| compound | space group | system | measured | method | remark | result |
|---|---|---|---|---|---|---|
| t-HfO₂(100) slab | - | 8.9 Å slab | HfO2 (phase not stated): electron affinity = 2.5 eV | GGA-PBEsol | - | EA 1.86 eV |
| CoAl₆ | - | (100)-cut slab, ~9 Å thick ({310} of the parent cubic lattice), outermost Al replaced by Fe | - | r²SCAN+rVV10 | doubtful | DOS within ~0.2 eV of EF 0.329 states/eV per atom; electron spin polarization in an energy window around EF -24.52 %; largest local magnetic moment (spin contribution) 2.229 μB |
| corundum-type In₂O₃(0001) slab | - | 9.7 Å slab | In2O3 (Ia-3): electron affinity = 4.45 eV | DFT-LDA | - | EA 5.60 eV |
| GaAl₂N₃ | P3m1 | Hg replacing Ga, 1 of 4 replaced | - | GGA-PBEsol | - | total magnetic moment per cell 0.999 μB; largest local magnetic moment (spin contribution) 0.205 μB |
| Mg3STe2 | P-3m1 | (11-20) surface, 8.0 Å film | - | GGA-PBEsol | - | computed Eg 1.16 eV |
| ordered In₀.₅Al₀.₅P | - | (112̄0)-cut slab, approximately 8 Å thick, {110} in cubic notation | - | WC | - | computed Eg 1.46 eV |
| EuGaAl₂As | P3m1 | - | - | MACE-MPA-0 (machine-learned potential) | - | formation energy -0.43 eV/atom |
| NaGaSiGeO₆ | C2 | - | - | revPBE+D3(BJ) | doubtful: it includes the strain energy of another functional's geometry | formation energy -2.05 eV/atom |
| TlInS₂-II(112̄0) slab | - | 7.7 Å slab | - | GGA-PBE | - | ionisation energy 5.48 eV |
| ordered Mg₀.₅Zn₀.₅O(010) slab | Pmc2₁ | 11.2 Å slab | - | GGA-PBEsol | - | mean nearest-neighbour distance 1.931 angstrom; film thickness measured between the outermost atomic centers 9.340 angstrom; shortest interatomic distance 1.888 angstrom |
| ordered Ge₀.₈₇₅Si₀.₁₂₅ | P3m1 | - | - | GFN1-xTB (tight binding) | - | computed energy gap between occupied and unoccupied states 0.095 eV |
| ordered Sc₀.₈In₀.₂N | C2/m | neutral O in an interstitial position, relative to the pure elements, supercell of 30 atoms | - | SevenNet-l3i5 (machine-learned potential) | - | formation energy E_f 0.91 eV |
| ordered W₀.₅Mo₀.₅Si₂(100) slab | C2/m | 7.8 Å slab | - | AM05 | doubtful: it includes the strain energy of another functional's geometry | surface energy per unit area 2.82 J m⁻² |
| zinc-blende InSb | F4̄3m | Pb replacing In, 1 of 16 replaced | - | GGA-PBE | - | a 6.667 angstrom; mean dopant–neighbour distance over the 4 closest atoms 2.982 angstrom; ΔV/V (per-atom volumes) 1.260 % |
| wurtzite BeO(101̄0) slab | - | 4.7 Å slab | - | GGA-PBEsol | - | mean nearest-neighbour distance 1.517 angstrom; film thickness measured between the outermost atomic centers 3.458 angstrom; shortest interatomic distance 1.513 angstrom |
| orthorhombic KCNS | - | O replacing N, 1 of 8 replaced | - | r²SCAN+rVV10 | - | total magnetic moment per cell 1 μB; largest local magnetic moment (spin contribution) 0.156 μB |